Calculated properties

compound & space group & method & result \\
\hline
PtVSe4 (platinum vanadium selenide) & Cm, #8 & r2SCAN+rVV10 & site-averaged V spin moment (incl. induced contributions) 1 μB \\
Sr2ZnFeO6 (strontium zinc iron oxide) & Fm-3m, #225 & DFT (r2SCAN) & site-averaged Fe spin moment (incl. induced contributions) 3.99 μB \\
NaGdSe2 (sodium gadolinium selenide) & R-3m, #166 & r2SCAN+rVV10 & site-averaged Gd spin moment (incl. induced contributions) 7 μB \\
CaLa2Cr2Ti2O12 & C2, #5 & r2SCAN+U & site-averaged Cr spin moment (incl. induced contributions) 2 μB \\
Na3GdI2Br4 & C2, #5 & r2SCAN+rVV10 & site-averaged Gd spin moment (incl. induced contributions) 7 μB \\
Ta4CrMn intermetallic & P4/mmm, #123 & DFT (r2SCAN) & site-averaged Cr spin moment (incl. induced contributions) 0.27 μB \\
VO2Te & C2/m, #12 & DFT (r2SCAN) & site-averaged V spin moment (incl. induced contributions) 1.08 μB \\
KGdGeS4 & P21, #4 & r2SCAN+rVV10 & site-averaged Gd spin moment (incl. induced contributions) 7 μB \\